Computed values

formula	space group	functional	remark	ΔE_mix vs. P21 SrAlSiN3 and P21 SrAlSiP3 [meV per atom]
Sr2Al2Si2P5N	P1	PET-OMAD-S (machine-learned potential)	doubtful: the cell and its end members may not have kept one structure	29.65